Calculated properties

V5O6 (space group P-1) / r2SCAN meta-GGA / V/N 10.1 Å³/atom
AlSi3N5 (space group P21/m) / r2SCAN meta-GGA / V/N 10.7 Å³/atom
monoclinic BaN₆Sr₂Ti₂V (space group P2₁/m) / DFT (PBEsol) / V/N 14.4 Å³/atom
tetragonal Ag₅F₁₆K₃ (space group P422) / r2SCAN meta-GGA / V/N 15.6 Å³/atom
MnFeRu2 (space group Ama2) / DFT (PBEsol) / V/N 12.0 Å³/atom
Li2Zn4Co2Mn3TiO16 (space group P21) / r²SCAN+U / V/N 9.8 Å³/atom
orthorhombic CHfNb (space group Pmn2₁) / r2SCAN meta-GGA / V/N 15.2 Å³/atom
MgInO2 (space group Pnnm) / r2SCAN meta-GGA / V/N 14.8 Å³/atom